Simulation summary

r2SCAN+U+rVV10 run on orthorhombic MoF5 (Pbcm) finished: electrons per atom (filled shells, Mo 4d) = 3.1, band centre from the valence band top (filled shells, Mo 4d) = -5.35 eV, electrons per atom (filled shells, F 2p) = 5.4, band centre from the valence band top (filled shells, F 2p) = -4.39 eV
r2SCAN run on monoclinic RbPd(SO4)2 (C2/m) finished: energy above hull = 0.0 meV/atom, cohesive energy = 4.17 eV/atom, density = 3.57 g/cm³